Simulation summary

We ran PBEsol on Cl on the Si site at the (110) twin boundary in MnP-type NiSi (1.47 solute atoms/nm²) (remark: not checked against measurements) and found that its segregation energy at the most favourable site relative to the corresponding bulk NiSi site, negative if bound is -0.41 eV.